Calculated properties

Compound, Space group, Case, Method, Remark, Smallest-magnitude principal value of the ¹⁷O hyperfine tensor [MHz], Intermediate-magnitude principal value of the ¹⁷O hyperfine tensor [MHz], Largest-magnitude principal value of the ¹⁷O hyperfine tensor [MHz], Core-polarisation term of the isotropic ¹⁷O HFCC [MHz]
monoclinic ZrO2, P21/c, "Ge on Zr's site next to Si on Zr's site, charge +1, spin 1/2, about C1 symmetry, nucleus: O with 3 Zr at 2.12 to 2.25 Å and 1 O at 2.14 Å, with the most spin", HSE06, -, 12.5, 13.2, -263, 79.1
alpha-quartz SiO₂, -, "nearest-neighbor Zr_Si–F_O pair, charge 0, spin 1/2, about C1 symmetry, nucleus: O with 2 Si at 1.62 Å, 3.36 Å from the atom with the most spin", HSE06, this charge is never the stable one, -98.9, -99.2, -113, 1.62